When cubic TaMnFeGa (space group F-43m, No. 216) is calculated with r2SCAN, the interband ε2 (0.5 eV) is 49, the interband ε2 (0.75 eV) is 41, the interband ε2 (1 eV) is 31, the interband ε2 (1.25 eV) is 24, the interband ε2 (1.5 eV) is 21 and the interband ε2 (2 eV) is 20.

We ran r2SCAN on orthorhombic CeSi5 (space group Immm, No. 71) and found that its interband ε2 (3 eV) is 22 and its interband ε2 (5 eV) is 11.

When SrAu2Sn (space group Pnma) is calculated with r2SCAN, the interband ε2 (0.5 eV) is 38, the interband ε2 (0.75 eV) is 35, the interband ε2 (1 eV) is 29, the interband ε2 (1.25 eV) is 31, the interband ε2 (1.5 eV) is 33 and the interband ε2 (2 eV) is 21.

We ran r2SCAN on orthorhombic Ca2Au3Ga (space group Fmmm, No. 69) and found that its interband ε2 (3 eV) is 7.0 and its interband ε2 (5 eV) is 6.1.